Simulation summary

HSE06 on r2SCAN geometries run on amorphous InGaZnO4 with a low mass density of 5.53 g cm⁻³, O atom (bonded to 1 In and 3 Ga at 1.88 to 2.62 Å), pristine structure from quench run 7 (remark: such values missed their lab check; a learned potential made the glass; the sign means little, as η is near 1) finished: ¹⁷O C_Q = -3.75 MHz